Calculated properties

When ThCr2Si2-type YIr<sub>2</sub>Si<sub>2</sub> is calculated with r2SCAN, the compression modulus is 188 GPa.
When Sr<sub>2</sub>CoSi<sub>2</sub>O<sub>7</sub> (P-42<sub>1</sub>m, tetragonal) is calculated with r2SCAN+U, the mean atomic volume is 13.9 Å3/atom.
When Cu<sub>3</sub>CdO<sub>4</sub> (Pm-3n, cubic) is calculated with r2SCAN+U, the compression modulus is 177 GPa.
We ran r2SCAN+rVV10 on Tl3VSe4 (I-43m) and found that its calculated E<sub>g</sub>^dir is 1.76 eV.
As measured, Cu3Al (phase not stated) has a formation enthalpy of -16.8 kcal/mol (298 K). We ran r2SCAN on L12 Cu<sub>3</sub>Al and found that its formation enthalpy is -0.19 eV per atom.
When SrBi<sub>3</sub>O<sub>6</sub> (R-3, rhombohedral) is calculated with r2SCAN, the density is 8.19 g/cc, the formation energy ΔE<sub>cp</sub> relative to the most competing phases is 116 meV per atom, the cohesive energy E<sub>c</sub> is 4.10 eV per atom and the density of states at the Fermi level is 0.11 per eV per atom.
When Ti<sub>3</sub>Mo<sub>3</sub>B<sub>4</sub> (Amm2, orthorhombic) is calculated with r2SCAN, the net spin moment is 0.00 μB/atom.
We ran r2SCAN on the (131) surface of monoclinic Nb6C5 (C2/m) and found that its work function Φ is 3.66 eV.
When MoPt (P4/mmm, tetragonal) is calculated with r2SCAN, the largest atom-resolved magnetic moment is 0.56 μB, the spontaneous magnetization is 0.00 T, the magnitude of the spin polarization at the Fermi level is 0.00 % and the energy advantage of parallel spin alignment over the best alternative arrangement is -10 meV per magnetic atom.
We ran PBEsol with the coupling to phonons on TaV2C (P4/nmm) and found that its electronic heat capacity coefficient γ<sub>el</sub> is 9.98 mJ/(mol K²).
We ran r2SCAN on Ca<sub>4</sub>Rh<sub>3</sub> (C2/c, monoclinic) and found that its formation enthalpy is -0.36 eV per atom.
We ran DD-r2SCANH with spin-orbit coupling on ZnAlPS (R3m, rhombohedral) and found that its DD-r2SCANH minimum direct gap minus fundamental gap is 0.16 eV.
When MgSc<sub>2</sub>S<sub>3</sub> (I4/mmm, tetragonal) (spin-orbit: if heavy) is calculated with r2SCAN, the ρ<sub>ph</sub>(300 K) along the best-conducting direction (r2SCAN, SOC-corrected where applicable) is 28.93 uOhm cm, the ρ<sub>max</sub>/ρ<sub>min</sub> over directions (r2SCAN, SOC-corrected where applicable) is 15.00, the Ziman resistivity ρ<sub>e</sub>-ph at T = 77 K (r²SCAN plus SOC correction, if any) is 5.99 uOhm cm, the phonon-limited TCR at room temperature (r2SCAN, including any SOC correction) is 0.368 % per K, the Drude relaxation time at room temperature (r2SCAN, with any spin-orbit correction) is 6.6 fs and the r2SCAN plasma energy including any spin-orbit correction is 4.21 eV.
We ran r2SCAN+U on fresnoite-type Tl<sub>2</sub>V<sub>3</sub>O<sub>8</sub> and found that its mean atomic volume is 16.7 Å3/atom.
When Nb<sub>3</sub>B<sub>4</sub> (Immm, orthorhombic) is calculated with r2SCAN, the intrinsic London penetration depth from r²SCAN, with any correction for spin-orbit coupling is 39 nm, the ξ<sub>clean</sub> (r²SCAN, incl. spin-orbit coupling correction, if any) is 3485 nm, the λ × mean-squared phonon energy from r2SCAN (SOC correction included, if any) is 756 meV² and the logarithmic average phonon frequency ω<sub>log</sub> in r2SCAN, including any spin-orbit correction is 35.9 meV.
When D019 Fe<sub>3</sub>Ga is calculated with phonons alone in PBEsol, with the spins held in order, at 300 K, the electron MFP for e-ph scattering ℓ<sub>e</sub>-ph(300 K) is 7.3 nm and the phonon-limited electrical resistivity at room temperature is 38.02 uOhm cm.
When Ni<sub>2</sub>GaO<sub>4</sub> (Fd-3m, cubic) is calculated with Meep, on r2SCAN, the ER of the wire-grid polarizer (WGP) at 248 nm is 15.9 dB and the wire-grid transmission for the passed polarisation at 248 nm is 59 %.
When Rb<sub>4</sub>PaO<sub>5</sub> (I4, tetragonal) is calculated with r2SCAN (remark: without spin-orbit coupling), the calculated E<sub>g</sub> is 0.00 eV.
When Na3TlO2 (Pnma) is calculated with Boltzmann equation in r2SCAN, the fraction of the phonon thermal conductivity carried by interband tunneling at room temperature (r2SCAN BTE) is 9.02 %, the lattice thermal conductivity anisotropy κ<sub>max</sub>/κ<sub>min</sub> at room temperature (r2SCAN) is 1.3, the smallest principal value of the lattice thermal conductivity tensor at room temperature calculated with the r²SCAN functional is 2.68 W/(m·K), the average frequency-normalised phonon broadening at room temperature at the r2SCAN level is 2.7 % and the κ<sub>l</sub>,avg (300 K, phonon BTE, r2SCAN) is 2.99 W/(m·K).
We ran anisotropic Eliashberg theory in r2SCAN on rock-salt ScSe (Fm-3m) (spin-orbit: if heavy) and found that its anisotropic Migdal–Eliashberg critical temperature T<sub>c</sub> (r²SCAN, SOC-corrected where applicable) is 10.8 K.
When L12-ordered NiPt<sub>3</sub> is calculated with PBEsol, the minimum eigenvalue of the electron-phonon resistivity tensor ρ<sub>e</sub>-ph at room temperature is 10.77 uOhm cm, the abs(mean current spin polarization), e–ph scattering only is 0.00 % and the highest spin polarisation of the phonon-limited conductivity along any direction is 0.00 %.
When a (11-21)-oriented Sc<sub>6</sub>MnBi<sub>2</sub> surface (P-62m, hexagonal) is calculated with r2SCAN, the γ<sub>surf</sub> is 1.15 J m-2.
When Fe<sub>5</sub>Ni (Cmmm, orthorhombic) is calculated with r2SCAN, the formation enthalpy is -0.04 eV per atom.
When the (001) surface of Tl2Cu2SnTe4 (Ibam) is calculated with r2SCAN, the work function Φ is 3.57 eV.
When NiNb2O4(SeO3)2 (P-1) is calculated with r2SCAN+U, the modulus of rigidity is 45 GPa and the Young's modulus (Y) is 110 GPa.
We ran r2SCAN+rVV10 on CdI2-type hafnium(IV) sulfide and found that its lattice thermal conductivity κ<sub>a</sub> at room temperature from r2SCAN BTE calculations is 18.95 W/(m·K), its κ<sub>L</sub> along b at room temperature (r2SCAN, phonon BTE) is 18.95 W/(m·K), its κ<sub>ph</sub> ∥ c (300 K, BTE, r2SCAN) is 2.96 W/(m·K), its mean free path above which phonons carry half of the heat at room temperature (Boltzmann transport, r²SCAN) is 90.7 nm, its lattice contribution to the thermal conductivity at room temperature (directional average, single isotope per element, r2SCAN + BTE) is 13.71 W/(m·K) and its four-phonon scattering rate of heat-carrying phonons normalized to their total rate at room temperature (Boltzmann equation, r2SCAN functional) is 6.0 %.
When copper(I) tetracyanoborate (CuBC<sub>4</sub>N<sub>4</sub>) (P-43m, cubic) is calculated with r2SCAN+rVV10, the formation enthalpy is 0.22 eV per atom.
We ran strained cells' stresses (r2SCAN+rVV10) on Ag<sub>2</sub>CdSiTe<sub>4</sub> (I-42m, tetragonal) (temperature: 300, bands: hse06, carriers: holes, doping: 19) and found that its input longitudinal modulus for the AMSET calculation is 66 GPa.
We ran HSE06 on CuIn<sub>3</sub>P<sub>2</sub>S<sub>2</sub> (P-4m2, tetragonal) and found that its calculated E<sub>g</sub> is 1.02 eV.
We ran r2SCAN+rVV10 on InGeSe<sub>3</sub> (P-31m, trigonal) and found that its lattice thermal conductivity along the most conductive direction at room temperature (BTE, r2SCAN) is 4.56 W/(m·K).
We ran derived from AMSET without the carriers' screening of phonons (r2SCAN's bands fitted to HSE06's, with spin-orbit coupling), and from the phonons' Boltzmann equation (r2SCAN+rVV10) on SiTeS (Pbcm, orthorhombic) (temperature: 300) and found that its ZT_max (n-type, T = 600 K, κ<sub>ph</sub> scaled from 300 K) is 0.202.
When Li3AlH6 (R-3) is measured, the density is 1.02 g/cm³. We ran r2SCAN on alpha-trilithium hexahydroaluminate and found that its density is 1.03 g/cc, its formation energy ΔE<sub>cp</sub> relative to the most competing phases is -16 meV per atom and its cohesive energy E<sub>c</sub> is 2.57 eV per atom.